Simulation summary

1. Al(CH3)2Cl on the Al/Cu-terminated (101) facet of the θ phase of CuAl2: RPBE//rev-vdW-DF2 (remark: the same calculation in rev-vdW-DF2 missed its lab check on binding energies) adsorption free energy in the harmonic approximation at 200 °C and 10 Pa 0.81 eV, adsorption free energy in the harmonic approximation at 300 °C and 10 Pa 1.07 eV, adsorption free energy in the harmonic approximation at 400 °C and 10 Pa 1.32 eV